Task: estimate the detailed balance with unit sticking on RPBE//rev-vdW-DF2 result for the AlF/Mo(110) adsorption system (remark: the same calculation in rev-vdW-DF2 missed its lab check on binding energies).
Answer: log10 of the thermal desorption rate constant k_des in s⁻¹ at 200 °C -8.2, log10 of the thermal desorption rate constant k_des in s⁻¹ at 300 °C -4.1 and log10 of the thermal desorption rate constant k_des in s⁻¹ at 400 °C -1.3